## triclinic Re₃S₄Cl (P1̄, triclinic), (001)-plane biaxial strain: -3%
PBE+D3(BJ) results
electron effective mass m*: 2.40 m_0

## monoclinic PtPdGeSi (P2₁, monoclinic)
PBE results
Pd-site bond length averaged over the 12 nearest neighbours: 2.976 Å

## cubic antiperovskite Na₃OCl
LDA results
a: 4.386 Å
ρ: 2.370 g cm⁻³
average nearest-neighbor distance: 2.375 Å
experimental value: a = 4.496 Å (antiperovskite)

## tetragonal DyNbS₄ (I4̄m2, tetragonal), under 3 GPa
LDA results
net magnetization: 0.85 Bohr magnetons per atom

## monoclinic CuIn₂Al₃O₈ (Cm, monoclinic), (001)-plane biaxial strain: -1.5%
LDA results
a: 16.51 Å
b: 3.170 Å
lattice parameter c: 5.704 Å
ρ: 5.614 g cm⁻³
average nearest-neighbor distance: 1.864 Å
shortest bond length from O to its first coordination sphere: 1.761 Å

## tetragonal TiVO₄ (I4₁md, tetragonal), (001)-plane biaxial strain: +1.5%
PBEsol results
net magnetization: 0.17 Bohr magnetons per atom

## trigonal YScGaN₃ (P3m1, trigonal)
SevenNet-0+D3(BJ) (machine-learned potential) results
remark: without LO-TO splitting
highest optical phonon frequency at Γ: 613 cm-1

## trigonal ordered Ga₀.₅Sc₀.₅N (P3m1, trigonal)
HSE06 results
calculated bandgap: 3.29 eV

## WC-type NbN (P-6m2)
LDA results
remark: doubtful: it includes the strain energy of another functional's geometry
heat of formation: -1.76 eV/atom
experimental value: NbN (phase not stated): formation enthalpy -246.7 kJ/mol (298 K)

## tetragonal Ce₂SbO₂ (I4/mmm, tetragonal)
revPBE results
net magnetization: 0.20 Bohr magnetons per atom

## Na3AlCSe (Ima2), -1% biaxial strain in the (001) plane
MACE-MPA-0 (machine-learned potential) results
strain-induced change in total energy: 0.755 meV per atom
mean in-plane normal stress in the tension-positive convention: -0.607 GPa

## trigonal SnMgSeTe (P3m1, trigonal), at the lattice parameters of PbMgSeTe
RPBE results
direction-averaged hole mass mh (harmonic mean): 0.489 m_0